Calculated properties

compound	system	functional	remark	energy to remove a neutral SiF fragment to infinity without any relaxation [eV]
H-passivated Si(100)-2×1 (one H on every dimer atom) after H-to-F exchange at an areal density of 3.4 nm⁻²	recoil ejection of SiF from the surface, surface-normal impulse toward the vacuum on all of SiF, linked to the slab by 3 Si–Si bonds, its Si located 1.51 Å below the uppermost atom, 1.18 nm² cell at 0 K	HSE06 on r²SCAN geometries	the same calculation in r2SCAN missed its lab check on differences between elements' cohesive energies	6.46